delafossite PdCoO2 in R-3m was studied in rMS-RPBEl, where its near-Fermi-level density of states (DOS, window half-width ≈ 0.4 eV) equals 0.178 states/eV per atom.
The point defect Gd_Y in Fe3SiY2 in P63/mmc, no. 194 (on 1 of 12 sublattice sites) was studied in PBEsol, where its near-Fermi-level density of states (DOS, window half-width ≈ 0.4 eV) equals 0.878 states/eV per atom, its spin polarization around the Fermi energy equals -21.39 %, its total spin moment m_s of the cell equals 31.37 μ_B and its maximum atom-resolved spin moment equals 6.810 μ_B.
Within HSE06, the point defect Cl_P in PPd5Zn in P4/mmm, no. 123 (on 1 of 4 sublattice sites) is found to have a near-Fermi-level density of states (DOS, window half-width ≈ 0.4 eV) of 0.231 states/eV per atom.
Within r2SCAN, the point defect P_S (site 4 of 4) in Pt5S4Se3Te3 in P1, no. 1 (on 1 of 8 sublattice sites) is found to have a near-Fermi-level density of states (DOS, window half-width ≈ 0.4 eV) of 0.213 states/eV per atom.
Within r2SCAN+SOC, Pd4Ga3Ge in R3 is found to have a near-Fermi-level density of states (DOS, window half-width ≈ 0.4 eV) of 0.227 states/eV per atom.
A neutral Ta vacancy in TaSn2S2Se4 in P3m1 (36-atom cell) was studied in rVV10, where its near-Fermi-level density of states (DOS, window half-width ≈ 0.4 eV) equals 0.302 states/eV per atom.
Within r2SCAN+SOC, TiNb2Si5Ge in C2 is found to have a near-Fermi-level density of states (DOS, window half-width ≈ 0.4 eV) of 0.274 states/eV per atom and an energy relative to the composition-weighted average of TiNb2Ge6 and TiNb2Si6 in their C222 forms of 10.82 meV atom⁻¹.
Within LDA, the neutral point defect Va_Si (next to 4 Ge) in ordered Sn0.125Ge0.75Si0.125 in Cm, no. 8 (48 atoms/cell) (remark: doubtful: a label or description may not fit the structure that was computed) is found to have a near-Fermi-level density of states (DOS, window half-width ≈ 0.4 eV) of 0.145 states/eV per atom.